Computed values

Calculations on the La3Pt4Ga4(100) surface [#71] (top layer La3Pt4Ga4, then La3Pt4Ga4) with DFT-r2SCAN yield a mean in-plane tensile surface stress of 1.7 N/m.

With r2SCAN+rVV10, we obtain for the ScAs3S6(100) surface [#11] (top layer As, then 2 S) a mean in-plane tensile surface stress of 0.4 N/m.

Calculations on the (10-11) surface of CoNiSi4 [R-3m] (ending in half a plane of Ni over Si) with DFT-r2SCAN yield a mean in-plane tensile surface stress of 0.9 N/m.

Calculations on the (100) surface of C4H7N8NaO3 [P-1] (ending in H over HON) with r2SCAN+rVV10 yield a mean in-plane tensile surface stress of -0.1 N/m.

Calculations on the (110) surface of Bi2(SeO3)2(SeO4) [C2/c] (ending in O over half a plane of O and Se) with DFT-r2SCAN yield a mean in-plane tensile surface stress of -0.8 N/m.

With DFT-r2SCAN, we obtain for the LuCuAs2(102) surface [#129] (top layer CuAs, then Lu) a mean in-plane tensile surface stress of 0.2 N/m.

With r2SCAN+rVV10, we obtain for the CsSCN(001) surface [#62] (top layer S, then Cs) a mean in-plane tensile surface stress of 0.0 N/m.

Calculations on the ErTiGe(100) surface [#129] (top layer ErTiGe, then ErTiGe) with DFT-r2SCAN yield a mean in-plane tensile surface stress of 1.4 N/m.

Calculations on the B19 MoRh(001) surface [#51] (top layer Rh, then Mo) with DFT-r2SCAN yield a mean in-plane tensile surface stress of 2.7 N/m.

Calculations on the Ba3SrO4(130) surface [#65] (top layer half a layer of BaSr, then O) with DFT-r2SCAN yield a mean in-plane tensile surface stress of 0.1 N/m.

Calculations on the TbAl2Si2(0001) surface [#164] (top layer Al, then Si) with DFT-r2SCAN yield a mean in-plane tensile surface stress of 1.5 N/m.

With DFT-r2SCAN, we obtain for the (011) surface of TiW [Pmmn] (ending in half a plane of Ti over TiW) a mean in-plane tensile surface stress of 2.9 N/m.

Calculations on the (211) surface of InS [I4/mmm] (ending in S over In) with DFT-r2SCAN yield a mean in-plane tensile surface stress of 0.4 N/m.

With DFT-r2SCAN, we obtain for the Y5Ge3C(0001) surface [#193] (top layer half a layer of Y2C, then Y3Ge3) a mean in-plane tensile surface stress of -0.5 N/m.

With DFT-r2SCAN, we obtain for the (001) surface of CrB-type SrGe [Cmcm] (ending in half a plane of SrGe over SrGe) a mean in-plane tensile surface stress of 0.9 N/m.

Calculations on the LaCuW2O8(010) surface [#2] (top layer O, then O) with DFT-r2SCAN yield a mean in-plane tensile surface stress of 1.6 N/m.

Calculations on the Mn2FeAl3(100) surface [#123] (top layer half a layer of Mn2Fe, then 3 Al) with DFT-r2SCAN yield a mean in-plane tensile surface stress of 1.6 N/m.

With DFT-r2SCAN, we obtain for the C40 CrSi2(0001) surface (top layer CrSi2, then CrSi2) a mean in-plane tensile surface stress of 2.5 N/m.

With DFT-r2SCAN, we obtain for a (011)-oriented surface of m = 8 monophosphate tungsten bronze W4O10(PO4) (top layer 2 O, then 2 O and W2O2) a mean in-plane tensile surface stress of -0.9 N/m.

With r2SCAN+rVV10, we obtain for the BiS2(31-2) surface [#12] (top layer S, then S and S) a mean in-plane tensile surface stress of -0.1 N/m.

Calculations on the (100) surface of V5As3 [I4/mcm] (ending in V over As) with DFT-r2SCAN yield a mean in-plane tensile surface stress of 2.0 N/m.

Calculations on the tetragonal Sr2CoOsO6(101) surface (top layer half a layer of Co, then O) with DFT-r2SCAN yield a mean in-plane tensile surface stress of -1.3 N/m.

Calculations on the Ba3Si4(100) surface [#136] (top layer half a layer of Ba, then Si) with DFT-r2SCAN (remark: The ionisation energy lies outside the usual range, so it may be wrong) yield a mean in-plane tensile surface stress of 0.4 N/m.

Calculations on the CrPSe3S(11-1) surface [#12] (top layer Se, then Se, P and Cr) with r2SCAN+rVV10 yield a mean in-plane tensile surface stress of 0.3 N/m.